Computed values

Formula & Symmetry & System & Theory & Remark & Result \\
\hline
BeRu$_{3}$Ti$_{4}$ & #229 & - & PBEsol & - & volume 13.8 Å³ per atom \\
ordered LiTaSe$_{0.5}$S$_{1.5}$ & #156 & uniaxial strain ∥ [1-100]: -1.5% & AM05 & - & calculated min. direct gap 1.440 eV \\
In$_{4}$AuCu & #97 & - & r²SCAN & - & ρ 9.532 g/cm^3; mean nearest-neighbour distance 2.839 Å; lattice parameter along the a axis 6.801 Å; c lattice constant 5.423 Å; average In-site bond length (15 nearest neighbors) 3.296 Å \\
ZrN & P-62m & - & PBEsol & - & minimum optical phonon frequency ω$_{min}$ at the Γ point (imaginary modes negative) 144.0 1/cm \\
Ir3RhP4S4 & R3 & - & HSE06 & - & ρ 8.643 g/cm^3; mean nearest-neighbour distance 2.217 Å; lattice parameter along the a axis 7.970 Å; c lattice constant 9.763 Å; average bond length from Ir to its 6 closest atoms 2.365 Å; average bond length from Rh to its 6 closest atoms 2.368 Å \\
RbZnBi & #187 & - & PBEsol & - & elastic stiffness constant C$_{33}$ 30.60 GPa; elastic stiffness constant C$_{44}$ 8.78 GPa; Poisson's ratio (Voigt–Reuss–Hill average) 0.245; longitudinal sound velocity v$_{l}$ (polycrystalline) 2.739 km/s; transverse acoustic velocity v$_{T}$ in polycrystalline form 1.591 km/s; Debye temperature derived from elastic moduli 160.1 K \\
Li$_{2}$ScYSe$_{4}$ & #10 & - & PBEsol & - & calculated min. direct gap 1.171 eV \\
CsMg4As3 & P4/mmm & - & r²SCAN & - & lattice parameter along the a axis 4.470 Å; c lattice constant 10.82 Å; ρ 3.494 g/cm^3; mean nearest-neighbour distance 2.797 Å \\
TiSi$_{3}$C$_{4}$ & #115 & - & GFN1-xTB (tight binding) & without LO-TO splitting & highest-frequency Γ mode without LO–TO splitting 767 1/cm \\
HfPd3 & Pm-3m & - & PBEsol+SOC & - & D(E) averaged from about 0.4 eV below to about 0.4 eV above E$_{F}$ 0.476 states/eV per atom \\
Cs2CuInCl6 & Fm-3m & - & HSE06 & - & calculated energy gap 1.52 eV \\
Cd$_{5}$ZnSe$_{3}$Te$_{3}$ & #156 & - & r²SCAN & - & heat of formation -0.65 eV atom⁻¹ \\
RuTiAl & #107 & - & PET-OMat-S (machine-learned potential) & - & volume 14.9 Å³ per atom \\
In2AlGaN3Sb & Cm & - & rMGGAC & - & calculated energy gap 0.00 eV \\
RuCu$_{5}$ & #155 & - & PBEsol & - & bulk resistivity at room temperature 21.5 μΩ·cm \\
In3SbS3 & Cm & - & LDA & - & heat of formation -0.46 eV atom⁻¹ \\